Calculated properties

α-In2Se3 bilayer with outward-facing fourfold-coordinated sides along the AbBcA BaCcB → AbBcA CbAaC sliding path, out-of-plane pressure of 2 GPa, stacking labeled bottom to top, anions in uppercase
functional: optB86b-vdW
remark: not checked against measurements; a layer's own planes slip at some shifts, so it may keep its form only by symmetry
a (constrained to the monolayer lattice constant a_ML): 4.047 angstrom
change in the vacuum-to-vacuum electric potential difference, top minus bottom: -97.4 mV
switchable 2D polarization (half the absolute change in out-of-plane dipole moment per unit area): 0.431 pC/m

a-InGaO (In:Ga = 1:1), Ga atom (bonded to 4 O; 3.70 Å from the defect) at an O vacancy (charge 0; the missing O was bonded to 3 In and 1 Ga; nearest metals Ga at 1.8 Å, In at 1.8 Å, In at 2.2 Å, In at 2.5 Å and Ga at 3.3 Å)
functional: LAK on r²SCAN geometries
remark: such values missed their lab check; a learned potential made the glass
⁷¹Ga quadrupole coupling C_Q (eQV_zz/h): 19.3 MHz

Si_Ru substitutional defect at the Σ7 (321)[-111] symmetric tilt GB in RuAl (CsCl type), 1 solute atom per 1.00 nm²
functional: PBEsol
remark: not checked against measurements
solute-induced change in the work of separation per solute atom in the Rice-Wang model, lowest-energy site on either fracture surface (negative = embrittling): -1.68 eV

near-interfacial H_i defect in an a-Al2O3/a-InGa3Zn2O8 stack, within amorphous Al2O3, 5.7 Å off interface 2, attached to 1 O in charge state q = +1, to 2 Al in charge state q = -1
functional: HSE06
remark: one site in one model; a metastable level; its depth differs with its charge; this method missed its lab check
(0/-1) charge transition level above the VBM of amorphous InGa3Zn2O8: 2.13 eV
E_c − E(0/-1), amorphous InGa3Zn2O8: 0.73 eV
(0/-1) charge transition level above the VBM of amorphous Al2O3: 1.86 eV
E_c − E(0/-1), amorphous Al2O3: 3.58 eV

clean Cu(111), reaction Hf(NMe2)4 → C8H23HfN4* + H* (by C-H scission; Hf(NMe2)4 = tetrakis(dimethylamido)hafnium) at a full inhibitor layer of HCOOH (bound by HCOOH → CHO2* + ½ H2; 6.7 per nm²), less one molecule per cell,, simulation cell cross-section 1.48 nm²
functional: optB88-vdW//r²SCAN+rVV10
remark: not checked against measurements; an unconfirmed saddle; the inhibitors move aside, over an unknown barrier
E_TS relative to the separated reactants: -1.38 eV
activation barrier from the adsorbed state: 0.40 eV

MoF6* on Si-terminated Mo3Si(110)
functional: detailed balance with unit sticking on rev-vdW-DF2
remark: this method missed its lab check on binding energies
common logarithm of the desorption rate coefficient k_des in s⁻¹ at 200 °C: -5.2
common logarithm of the desorption rate coefficient k_des in s⁻¹ at 300 °C: -1.6
common logarithm of the desorption rate coefficient k_des in s⁻¹ at 400 °C: 0.8

the gas-phase dissociation BMeI → BMe + I
functional: r²SCAN-D4//ωB97X-D3(BJ)
remark: not checked against measurements
bond dissociation energy (BDE) at 0 K: 2.93 eV

CuAl (space group C2/m), Ti on Cu's site, the 2a Cu site, cell with β = 125°
functional: PBEsol
remark: not checked against measurements
formation energy above that of the most favorable Ti site, at the Cu-rich extreme where the formation energy of a native defect falls to zero: 0.91 eV
formation energy above that of the most favorable Ti site, at the Al-rich extreme where the formation energy of a native defect falls to zero: 0.54 eV
formation energy above that of the most favorable Ti site, for chemical potentials at the middle of their allowed range: 0.54 eV

Al (space group Fm-3m, No. 225), (3 1 0) surface, step-cut slab, t = 15.8 Å, 2D cell 6.31 × 7.98 Å, Al atom nearest the vacuum
functional: r²SCAN
Bader charge: -0.02 e
d_min(Al-Al): 2.725 angstrom

O-site vacancy in the amorphous phase of InGaZnO4, mean over sites, E_F = E_c, versus ½O2
functional: DD-PBE0
remark: a learned potential made the glass; not checked against measurements
ΔE_f (charge +2): 4.10 eV

clean Pt(111), reaction MoCl5 → MoCl4* + Cl* at a full inhibitor layer of trimethoxy(propyl)silane (bound by Si(nPr)(OMe)3 → SiC6H15O3* + ½ H2; 1.8 per nm²), less one molecule per cell,, simulation cell cross-section 1.67 nm²
functional: rev-vdW-DF2//r²SCAN+rVV10
remark: not checked against measurements; its electronic state is in doubt
E_TS relative to the separated reactants: -2.78 eV
activation barrier from the adsorbed state: 0.22 eV
ΔE_TS, inhibited minus uninhibited surface, each at its best site: -0.42 eV
reaction energy before product desorption, relative to the separated reactants: -3.00 eV

substitutional indium (In_Hf) near the interface in an amorphous HfO2-on-InGaZn4O7 stack, both layers amorphous, 0.7 Å from interface 1 in a-HfO2, coordinated by 5 O
functional: HSE06
remark: one site in one model; this method missed its lab check
isotropic part of the 17O hyperfine tensor at the atom with the largest spin, charge state 0: -42.7 MHz

V_Hf in free-standing monolayer 1T-HfS2
functional: rev-vdW-DF2
remark: the same atoms are lower as another defect; such values missed their lab check
(0/2+) thermodynamic transition level above the valence band edge: -0.26 eV
(0/2+) thermodynamic transition level below the conduction band edge: 1.48 eV
charge-state transition energy E(+2/0) on the absolute vacuum scale: -6.78 eV

hydroxylated m-HfO2(-111) with 2.3 terminal and 2.3 bridging OH groups per nm², band of the symmetric Mo-O stretch of O bonded to Hf and Mo (mixed with the skeletal bend at Hf bonded to seven O; one mode per cell) at the reacting site after the step O-H* + MoO2Cl2 → O-MoO2Cl* + HCl, supercell cross-section 1.3 nm²
functional: r²SCAN+rVV10
remark: not checked against measurements; the product may have lower forms
out-of-plane IR intensity per cell: 63 km/mol

gas-phase dissociation Cu(allyl)⁻ (rearranged) → Cu + allyl⁻
functional: ωB97M-V//ωB97X-D3(BJ)
remark: not checked against measurements
ΔE of dissociation at 0 K: 1.89 eV

theta-Al2O3 (space group C2/m, No. 12), Al vacancy, charge +2, spin 3/2, on the Al site with 4 O at a mean 1.77 Å, about C1 symmetry, nucleus: Al with 6 O at 1.85 to 2.00 Å, 1.9 Å from the atom with the most spin, mean of 2 alike
functional: r²SCAN on HSE06 geometries
remark: a lower, rearranged state exists; the state is in doubt; the ground state is unsure
aluminum-27 nuclear quadrupole coupling eQV_zz/h: 3.33 MHz
net unpaired spin inside the atomic Voronoi polyhedron: -0.007 electrons